rev-vdW-DF2 run on MoBr* on Mo(111) finished: nearest-neighbour distance from adsorbate Mo to surface Mo = 2.46 Å, shortest Br-Mo distance (adsorbate Br, surface Mo) = 2.64 Å, intramolecular Mo–Br bond length of the adsorbed species = 2.60 Å